Relaxed structures from a DFT study of Ge on In's site next to Mg on In's site in In2O3 (Ia-3)

They can include metastable forms and reference structures, such as a clean host or a free molecule. Learned potentials proposed many of the starting structures, and made any amorphous part.

A periodic cell (GeIn62MgO96), relaxed in HSE06:
160
Lattice="-10.1395 0 10.1395 -10.1395 0 -10.1395 0 -10.1395 -10.1395" pbc="T T T"
In -10.565 -10.09 -17.818
O -9.016 -9.03 -16.793
O -11.89 -8.85 -16.459
In -10.181 -7.637 -15.603
In -7.618 -9.797 -15.206
O -13.633 -8.959 -14.083
O -11.253 -6.645 -14.07
O -9.04 -8.575 -14.033
O -6.258 -9.03 -13.632
In -12.673 -7.607 -12.682
In -7.597 -7.609 -12.672
In -10.484 -5.063 -12.684
In -4.699 -10.13 -12.62
O -11.33 -9.019 -11.708
O -8.945 -6.187 -11.713
O -8.565 -8.944 -11.25
O -14.09 -8.571 -11.332
O -3.924 -8.589 -11.259
O -6.167 -6.638 -11.316
O -11.705 -6.263 -11.282
O -11.253 -3.504 -11.335
In -10.132 -7.602 -10.488
Mg -2.535 -9.785 -10.163
In -12.673 -9.792 -10.138
In -7.59 -5.413 -10.14
In -12.674 -4.724 -10.147
In -15.211 -7.605 -9.792
In -5.006 -7.611 -9.763
In -10.168 -2.493 -9.795
O -11.731 -1.12 -9.056
O -16.775 -8.951 -9.015
O -6.586 -8.946 -9.014
O -8.997 -6.636 -8.951
O -13.638 -6.266 -9.027
O -8.576 -3.872 -9.028
O -14.092 -3.507 -8.952
O -11.252 -8.566 -8.948
O -3.328 -6.338 -8.876
O -1.287 -8.391 -8.849
O -14.017 -9.028 -8.566
O -16.407 -6.19 -8.569
O -6.201 -6.193 -8.574
O -11.335 -3.932 -8.576
O -8.959 -1.09 -8.576
O -3.801 -8.856 -8.368
In -10.485 -10.138 -7.601
In -5.387 -10.106 -7.58
In -17.76 -7.612 -7.61
In -12.675 -7.604 -7.601
In -7.595 -7.602 -7.605
Ge -2.547 -7.63 -7.632
In -14.862 -5.067 -7.607
In -9.798 -5.06 -7.612
In -4.687 -5.106 -7.581
In -12.678 -2.497 -7.64
In -7.614 -2.532 -7.61
O -1.29 -6.328 -6.807
O -8.948 -9.017 -6.638
O -11.332 -6.182 -6.64
O -16.412 -3.963 -6.635
O -6.251 -3.968 -6.637
O -14.03 -1.126 -6.64
O -16.357 -8.573 -6.257
O -3.813 -6.799 -6.349
O -14.101 -6.643 -6.26
O -9.032 -3.493 -6.268
O -11.266 -1.5 -6.269
O -11.713 -8.949 -6.183
O -6.203 -8.559 -6.246
O -18.773 -6.266 -6.194
O -8.573 -6.257 -6.195
O -13.635 -3.871 -6.197
O -3.5 -3.927 -6.186
O -6.646 -1.194 -6.188
In -10.143 -7.6 -5.41
In -15.214 -2.546 -5.414
In -5.076 -2.542 -5.409
In -7.616 -9.799 -5.058
In -2.509 -5.454 -5.105
In -12.682 -5.417 -5.063
In -17.761 -4.734 -5.075
In -7.608 -4.725 -5.07
In -12.702 -0.333 -5.094
In -15.21 -7.615 -4.713
In -5.051 -7.63 -4.738
In -10.15 -2.516 -4.739
O -16.787 -6.269 -3.961
O -6.625 -6.272 -3.967
O -11.707 -3.867 -3.96
O -1.569 -3.89 -3.967
O -8.577 -1.195 -3.953
O -13.64 -8.95 -3.93
O -9.029 -8.572 -3.869
O -11.266 -6.641 -3.87
O -16.329 -3.512 -3.875
O -6.19 -3.507 -3.877
O -14.1 -1.569 -3.877
O -3.958 -1.569 -3.881
O -3.877 -6.197 -3.56
O -6.259 -9.028 -3.498
O -14.018 -6.198 -3.494
O -19.085 -3.955 -3.508
O -8.949 -3.947 -3.511
O -11.345 -1.098 -3.517
In -9.821 -10.124 -2.505
In -12.675 -7.632 -2.492
In -7.611 -7.605 -2.529
In -15.551 -5.076 -2.534
In -10.483 -5.067 -2.543
In -5.408 -5.073 -2.545
In -17.748 -2.532 -2.536
In -12.673 -2.534 -2.534
In -7.604 -2.535 -2.53
In -2.541 -2.514 -2.514
In -14.868 -0.009 -2.527
In -9.795 0 -2.535
O -8.955 -6.184 -1.564
O -14.006 -3.967 -1.552
O -3.869 -3.974 -1.577
O -16.402 -1.122 -1.559
O -6.272 -1.11 -1.563
O -11.331 -9.028 -1.492
O -6.179 -6.636 -1.2
O -11.249 -3.496 -1.189
O -19.164 -1.565 -1.196
O -9.022 -1.558 -1.193
O -8.577 -8.933 -1.093
O -11.717 -6.241 -1.123
O -16.772 -3.877 -1.118
O -6.624 -3.871 -1.117
O -13.642 -1.199 -1.107
O -3.493 -1.178 -1.095
In -10.193 -7.601 -0.319
In -15.206 -2.55 -0.339
In -5.045 -2.51 -0.35
In -7.601 -5.412 -0.012
In -12.646 -4.735 0.021
In -17.748 -0.345 -0.001
In -7.585 -0.339 0.007
In -10.13 -2.526 0.344
O -8.573 -3.881 1.112
O -11.708 -1.192 1.119
O -9.02 -6.651 1.18
O -14.085 -3.557 1.194
O -16.32 -1.577 1.196
O -6.166 -1.551 1.208
O -11.323 -3.941 1.579
O -8.94 -1.109 1.568
In -9.812 -5.096 2.506
In -12.675 -2.539 2.537
In -7.6 -2.532 2.535
In -15.56 -0.006 2.537
O -14.024 -1.141 3.499
O -9.042 -3.518 3.866
O -11.264 -1.568 3.877
O -6.636 -1.187 3.961
In -12.682 -0.348 5.079
In -10.144 -2.534 5.416
O -8.586 -1.192 6.193
O -11.336 -1.113 6.637

A periodic cell (GeIn62MgO96), relaxed in DD-r2SCAN (23.2% exact exchange):
160
Lattice="-10.079 0 10.079 -10.079 0 -10.079 0 -10.079 -10.079" pbc="T T T"
In -10.5 -10.027 -17.713
O -8.959 -8.98 -16.691
O -11.821 -8.793 -16.359
In -10.121 -7.594 -15.507
In -7.572 -9.739 -15.115
O -13.55 -8.901 -14
O -11.183 -6.605 -13.982
O -8.989 -8.523 -13.946
O -6.222 -8.98 -13.549
In -12.598 -7.559 -12.605
In -7.551 -7.564 -12.595
In -10.419 -5.033 -12.607
In -4.671 -10.07 -12.544
O -11.264 -8.967 -11.638
O -8.887 -6.146 -11.642
O -14.009 -8.519 -11.266
O -11.181 -3.483 -11.269
O -8.514 -8.888 -11.179
O -3.903 -8.536 -11.194
O -6.126 -6.599 -11.249
O -11.635 -6.227 -11.21
In -10.071 -7.556 -10.424
In -12.597 -9.734 -10.077
Mg -2.521 -9.73 -10.101
In -7.543 -5.379 -10.078
In -12.597 -4.696 -10.085
In -15.12 -7.559 -9.733
In -4.973 -7.563 -9.704
In -10.106 -2.477 -9.737
O -16.674 -8.895 -8.963
O -6.546 -8.89 -8.964
O -13.555 -6.23 -8.975
O -8.524 -3.845 -8.978
O -11.661 -1.114 -9.004
O -11.181 -8.514 -8.892
O -8.946 -6.595 -8.895
O -14.01 -3.486 -8.895
O -1.277 -8.335 -8.791
O -3.305 -6.301 -8.821
O -13.931 -8.977 -8.514
O -6.166 -6.153 -8.522
O -16.311 -6.15 -8.516
O -11.269 -3.91 -8.524
O -8.903 -1.079 -8.523
O -3.776 -8.801 -8.313
In -10.421 -10.077 -7.554
In -17.653 -7.566 -7.562
In -12.599 -7.558 -7.555
In -7.549 -7.557 -7.56
Ge -2.532 -7.582 -7.585
In -14.773 -5.036 -7.56
In -9.74 -5.03 -7.566
In -12.602 -2.481 -7.593
In -7.569 -2.516 -7.564
In -5.352 -10.046 -7.537
In -4.66 -5.076 -7.532
O -1.284 -6.289 -6.767
O -8.891 -8.966 -6.598
O -11.267 -6.142 -6.599
O -16.316 -3.942 -6.594
O -6.216 -3.948 -6.597
O -13.943 -1.116 -6.599
O -3.789 -6.759 -6.312
O -16.256 -8.522 -6.22
O -6.162 -8.507 -6.211
O -14.019 -6.603 -6.224
O -18.662 -6.232 -6.152
O -8.521 -6.222 -6.155
O -13.552 -3.845 -6.156
O -8.981 -3.472 -6.232
O -11.194 -1.489 -6.234
O -11.642 -8.893 -6.143
O -3.479 -3.901 -6.145
O -6.606 -1.19 -6.146
In -10.081 -7.555 -5.376
In -15.122 -2.53 -5.381
In -5.045 -2.526 -5.374
In -2.492 -5.419 -5.075
In -12.624 -0.328 -5.064
In -7.569 -9.74 -5.028
In -12.605 -5.383 -5.032
In -17.654 -4.707 -5.044
In -7.563 -4.698 -5.038
In -15.118 -7.57 -4.685
In -5.019 -7.583 -4.712
In -10.089 -2.5 -4.711
O -13.557 -8.894 -3.909
O -16.686 -6.234 -3.939
O -6.584 -6.237 -3.946
O -1.56 -3.864 -3.946
O -11.637 -3.842 -3.938
O -6.15 -3.486 -3.851
O -14.017 -1.559 -3.851
O -3.937 -1.559 -3.853
O -8.526 -1.19 -3.931
O -8.977 -8.52 -3.843
O -11.195 -6.602 -3.845
O -16.228 -3.491 -3.85
O -6.223 -8.975 -3.477
O -13.93 -6.159 -3.472
O -3.85 -6.155 -3.539
O -18.968 -3.934 -3.486
O -8.894 -3.926 -3.488
O -11.279 -1.087 -3.495
In -9.762 -10.064 -2.49
In -12.597 -7.587 -2.477
In -7.565 -7.559 -2.513
In -15.456 -5.046 -2.518
In -10.421 -5.037 -2.526
In -5.374 -5.042 -2.529
In -17.64 -2.517 -2.52
In -12.597 -2.519 -2.518
In -7.558 -2.52 -2.514
In -2.523 -2.498 -2.498
In -14.779 -0.008 -2.511
In -9.737 0 -2.518
O -8.899 -6.145 -1.553
O -3.842 -3.952 -1.567
O -6.236 -1.101 -1.553
O -11.265 -8.977 -1.482
O -13.919 -3.946 -1.542
O -16.305 -1.112 -1.549
O -6.138 -6.597 -1.194
O -11.18 -3.475 -1.183
O -19.05 -1.555 -1.19
O -8.971 -1.549 -1.186
O -8.525 -8.877 -1.082
O -11.647 -6.206 -1.112
O -16.671 -3.852 -1.108
O -6.584 -3.846 -1.106
O -13.56 -1.194 -1.097
O -3.471 -1.173 -1.084
In -10.132 -7.557 -0.315
In -15.114 -2.534 -0.335
In -5.015 -2.496 -0.346
In -7.556 -5.38 -0.01
In -12.572 -4.709 0.023
In -17.64 -0.342 0
In -7.54 -0.336 0.008
In -10.07 -2.511 0.343
O -8.522 -3.856 1.105
O -11.639 -1.187 1.11
O -8.968 -6.612 1.177
O -14.006 -3.535 1.191
O -16.219 -1.567 1.192
O -6.125 -1.542 1.204
O -11.258 -3.92 1.572
O -8.884 -1.1 1.56
In -9.755 -5.066 2.494
In -12.6 -2.524 2.522
In -7.554 -2.518 2.521
In -15.466 -0.005 2.524
O -13.937 -1.131 3.48
O -8.991 -3.497 3.841
O -11.194 -1.559 3.852
O -6.595 -1.182 3.94
In -12.606 -0.345 5.05
In -10.083 -2.517 5.383
O -8.533 -1.186 6.154
O -11.269 -1.103 6.598

A periodic cell (GeIn62MgO96), relaxed in r2SCAN:
160
Lattice="-10.1569 0 10.1569 -10.1569 0 -10.1569 0 -10.1569 -10.1569" pbc="T T T"
In -10.58 -10.106 -17.85
O -9.028 -9.049 -16.821
O -11.911 -8.867 -16.488
In -10.199 -7.653 -15.627
In -7.63 -9.814 -15.231
O -13.654 -8.972 -14.107
O -9.056 -8.588 -14.055
O -11.27 -6.657 -14.091
O -6.269 -9.047 -13.653
In -12.695 -7.618 -12.703
In -7.61 -7.622 -12.693
In -10.501 -5.071 -12.704
In -4.707 -10.146 -12.639
O -11.35 -9.034 -11.729
O -8.958 -6.195 -11.734
O -14.115 -8.583 -11.352
O -11.269 -3.508 -11.355
O -8.578 -8.958 -11.267
O -3.928 -8.604 -11.276
O -6.176 -6.651 -11.336
O -11.726 -6.274 -11.298
In -10.149 -7.614 -10.505
In -12.694 -9.808 -10.155
Mg -2.542 -9.801 -10.174
In -7.602 -5.421 -10.157
In -12.695 -4.731 -10.162
In -15.237 -7.617 -9.807
In -5.013 -7.621 -9.782
In -10.185 -2.496 -9.811
O -11.755 -1.119 -9.075
O -16.805 -8.965 -9.031
O -6.597 -8.96 -9.033
O -11.269 -8.579 -8.962
O -9.014 -6.647 -8.965
O -13.659 -6.277 -9.043
O -8.59 -3.876 -9.046
O -14.117 -3.51 -8.965
O -1.292 -8.405 -8.868
O -3.333 -6.348 -8.891
O -14.04 -9.044 -8.578
O -16.436 -6.199 -8.581
O -6.214 -6.202 -8.588
O -11.355 -3.939 -8.588
O -8.973 -1.09 -8.588
O -3.804 -8.878 -8.388
In -12.698 -2.499 -7.652
In -10.503 -10.155 -7.613
In -5.395 -10.123 -7.595
In -17.79 -7.624 -7.62
In -12.696 -7.616 -7.613
In -7.607 -7.615 -7.619
Ge -2.552 -7.644 -7.646
In -14.886 -5.074 -7.619
In -9.815 -5.068 -7.625
In -4.696 -5.116 -7.591
In -7.627 -2.536 -7.623
O -1.29 -6.338 -6.819
O -8.961 -9.033 -6.65
O -11.352 -6.191 -6.651
O -14.052 -1.126 -6.651
O -16.44 -3.971 -6.647
O -6.263 -3.976 -6.649
O -3.819 -6.813 -6.359
O -16.382 -8.587 -6.267
O -6.211 -8.572 -6.258
O -14.126 -6.655 -6.27
O -9.048 -3.498 -6.278
O -11.281 -1.502 -6.281
O -11.734 -8.963 -6.192
O -18.804 -6.279 -6.2
O -8.585 -6.268 -6.205
O -13.655 -3.876 -6.206
O -3.505 -3.931 -6.193
O -6.658 -1.198 -6.196
In -10.159 -7.613 -5.418
In -15.239 -2.549 -5.423
In -5.084 -2.546 -5.416
In -7.628 -9.815 -5.066
In -2.51 -5.462 -5.115
In -12.703 -5.426 -5.071
In -17.79 -4.742 -5.083
In -7.621 -4.733 -5.077
In -12.721 -0.333 -5.102
In -15.234 -7.629 -4.721
In -5.059 -7.642 -4.747
In -10.167 -2.52 -4.747
O -16.816 -6.281 -3.969
O -6.637 -6.284 -3.975
O -11.728 -3.873 -3.967
O -1.575 -3.894 -3.973
O -8.59 -1.198 -3.959
O -13.66 -8.964 -3.937
O -9.046 -8.585 -3.874
O -11.283 -6.655 -3.875
O -16.356 -3.516 -3.881
O -6.199 -3.512 -3.881
O -14.124 -1.573 -3.882
O -3.967 -1.571 -3.883
O -3.881 -6.204 -3.565
O -6.27 -9.043 -3.503
O -14.039 -6.208 -3.496
O -19.117 -3.962 -3.511
O -8.964 -3.955 -3.514
O -11.364 -1.098 -3.521
In -9.839 -10.141 -2.508
In -12.694 -7.646 -2.495
In -7.623 -7.618 -2.533
In -15.577 -5.084 -2.538
In -10.501 -5.077 -2.545
In -5.416 -5.081 -2.549
In -17.777 -2.536 -2.54
In -12.695 -2.538 -2.538
In -7.616 -2.539 -2.532
In -2.544 -2.515 -2.516
In -14.893 -0.008 -2.531
In -9.811 0 -2.538
O -8.969 -6.194 -1.566
O -14.028 -3.975 -1.555
O -3.874 -3.98 -1.58
O -16.43 -1.122 -1.563
O -6.282 -1.111 -1.567
O -11.355 -9.051 -1.488
O -6.187 -6.649 -1.202
O -11.268 -3.501 -1.191
O -19.197 -1.568 -1.198
O -9.038 -1.562 -1.194
O -8.59 -8.947 -1.092
O -11.737 -6.254 -1.122
O -16.802 -3.882 -1.119
O -6.636 -3.877 -1.115
O -13.664 -1.202 -1.107
O -3.494 -1.176 -1.089
In -10.209 -7.616 -0.318
In -15.231 -2.554 -0.339
In -5.053 -2.514 -0.35
In -7.614 -5.421 -0.01
In -12.669 -4.745 0.022
In -17.777 -0.345 0
In -7.598 -0.34 0.008
In -10.147 -2.53 0.346
O -8.586 -3.887 1.115
O -11.73 -1.195 1.121
O -9.036 -6.663 1.184
O -14.113 -3.562 1.199
O -16.346 -1.58 1.2
O -6.174 -1.555 1.212
O -11.344 -3.949 1.585
O -8.954 -1.11 1.573
In -9.829 -5.104 2.513
In -12.698 -2.544 2.542
In -7.613 -2.537 2.541
In -15.586 -0.005 2.543
O -14.047 -1.141 3.505
O -9.058 -3.522 3.872
O -11.283 -1.572 3.883
O -6.647 -1.189 3.969
In -12.704 -0.348 5.089
In -10.162 -2.537 5.426
O -8.599 -1.193 6.204
O -11.356 -1.112 6.651
